| Compound | Symmetry | Case | Theory | Remark | Ca-F bond length (most elongated bond of this type) under a shear strain of 21% [angstrom] |
|---|---|---|---|---|---|
| Ca1 F2 | Fm-3m | CaF2-type, under pure shear stress on (001) along [100] | r2SCAN | past the first instability in r2SCAN | 2.506 |